We ran r²SCAN on Hf₂CTa (Imm2) and found that its mean density of states in a window of roughly ±0.2 eV centred on EF is 0.761 states/eV per atom and its average vF is 2.763 10⁵ m/s.

We ran SCAN on RuPt2Ni (P4/mmm) and found that its mean density of states in a window of roughly ±0.2 eV centred on EF is 1.359 states/eV per atom.

We ran WC on Heusler LiAg₂In (+1% uniaxial deformation along [111]) and found that its mean density of states in a window of roughly ±0.2 eV centred on EF is 0.281 states/eV per atom and its average vF is 12.32 10⁵ m/s.

When WTi₃Si₂Ge₂ (Pm) (ε_biax = -3.6% in the (001) plane) is calculated with rSCAN (remark: doubtful: the average over energy may be far from the value at the Fermi level itself, and can even change the other way), the mean density of states in a window of roughly ±0.2 eV centred on EF is 0.422 states/eV per atom.

We ran PBE on Co2HfSi2 (I4/mmm) and found that its mean density of states in a window of roughly ±0.2 eV centred on EF is 0.492 states/eV per atom.

We ran LAK on TiAgAl2 (P4/mmm) and found that its mean density of states in a window of roughly ±0.2 eV centred on EF is 0.451 states/eV per atom and its average vF is 4.959 10⁵ m/s.

We ran LDA on Pd2CuPb (P-6m2) (at 4 GPa) and found that its mean density of states in a window of roughly ±0.2 eV centred on EF is 0.519 states/eV per atom.

We ran AM05 on Ti₄C₃N (R-3m) and found that its mean density of states in a window of roughly ±0.2 eV centred on EF is 0.205 states/eV per atom.

We ran LDA on B2 AuCd (Pm-3m) (+1% biaxial strain in the (110) plane, other dimensions held) and found that its mean density of states in a window of roughly ±0.2 eV centred on EF is 0.235 states/eV per atom, its average vF is 15.53 10⁵ m/s, its strain energy per atom is 3.057 meV/atom and its average in-plane stress (σxx + σyy)/2 (tensile > 0) is 3.019 GPa.

When PdPb2 (I4/mcm) (at 0.5 GPa) is calculated with PBE, the mean density of states in a window of roughly ±0.2 eV centred on EF is 0.486 states/eV per atom.

When InAlAsN (Pmm2) (ε_biax = +0.75% in the (001) plane) is calculated with PBE+D3 (remark: doubtful: the k-mesh, or the interpolation on it, may be too coarse), the mean density of states in a window of roughly ±0.2 eV centred on EF is 0.272 states/eV per atom.

We ran PBE+D3(BJ) on MgAl (R-3m) (+0.5% uniaxial deformation along [1-100]) and found that its mean density of states in a window of roughly ±0.2 eV centred on EF is 0.413 states/eV per atom and its average vF is 11.80 10⁵ m/s.